Within PBEsol, tetragonal NbAs (#109) is found to have a highest zone-centre vibration of the computed cell of 297.1 cm⁻¹.